First-principles data

wurtzite GaN (space group P63mc), vacancy of Ga next to interstitial H, charge 0, spin 1, about Cs symmetry, nucleus: Ga with 4 N at 1.88 to 1.99 Å, 3.29 Å from the atom with the most spin, mean of 2 alike by HSE06 (remark: the isotropic part lacks core polarization) => ⁶⁹Ga A-tensor eigenvalue of least magnitude -8.70 MHz, intermediate-magnitude principal value of the ⁶⁹Ga hyperfine tensor -9.12 MHz, largest-magnitude principal value of the ⁶⁹Ga hyperfine tensor -9.62 MHz